DFT results

Formula	Space group	Case	Method	Result
magnesium monosulfide	No. 216	temperature: 300, grain: 20	Boltzmann equation in PET-MAD, on a structure that the potential relaxed and DFT didn't	mean phonon thermal conductivity κ$_{ph}$ at 300 K from the Peierls-Boltzmann equation with a learned interatomic potential 47.43 W/m-K; lattice thermal conductivity (LTC) along the highest-LTC direction, MLFF-based BTE, 300 K 47.43 W/m-K; lattice thermal conductivity along the least conductive direction at 300 K (BTE, machine-learned potential) 47.43 W/m-K; κ$_{ph}$ anisotropy ratio (max/min, 300 K, MLFF + BTE) 1.00; isotropic average of κ$_l$ at 300 K in the absence of isotopic disorder (MLFF-based Boltzmann transport calculation) 50.39 W/m-K; mean relative phonon linewidth at 300 K (BTE, machine-learning potential) 0.58 %
ordered Mg$_{0.25}$Cd$_{0.5}$Zn$_{0.25}$Sb	No. 7	temperature: 600, bands: hse06, carriers: holes, doping: 19	strained cells' levels (r2SCAN, without spin-orbit coupling)	hole deformation potential 1.5 eV
Nb$_6$Si$_5$	No. 72	(211) slab	r²SCAN	work function 4.28 eV
Ti$_2$Cu$_3$O$_6$	No. 12	-	r2SCAN+U	energy above the lowest-energy combination of other phases 34 meV per atom
MgNaB$_4$	No. 191	spin-orbit: if heavy	isotropic Eliashberg theory in r2SCAN	T$_c$ (isotropic Migdal–Eliashberg) 20.9 K
MgKRbSb	No. 129	-	r²SCAN	density ρ 2.62 g/cm^3; energy of cohesion 1.98 eV per atom
GaLaN$_2$	No. 122	-	Meep, on r2SCAN with the gap of HSE06	extinction ratio of the wire-grid polarizer at 193 nm 29.1 dB; optical transmittance of the wire grid at a wavelength of 193 nm 27 %
SnPtO$_3$	No. 148	-	r2SCAN+rVV10	bulk modulus K 41 GPa
Ni$_6$MgAs$_4$	No. 187	-	r²SCAN	density ρ 7.66 g/cm^3; energy above the lowest-energy combination of other phases 41 meV per atom; energy of cohesion 4.04 eV per atom; N(E$_F$) 0.51 per eV per atom
C29H4	P-1	-	r²SCAN	density ρ 2.04 g/cm^3; energy above the lowest-energy combination of other phases 34 meV per atom; energy of cohesion 6.98 eV per atom
Sc$_2$Ba$_2$O$_5$	No. 55	-	an optimally tuned hybrid (PBE-based, with a spin-orbit correction)	theoretical E$_g$^dir − E$_g$ (optimally tuned hybrid) 0.15 eV
CuZr	No. 129	-	r²SCAN	formation enthalpy -0.12 eV per atom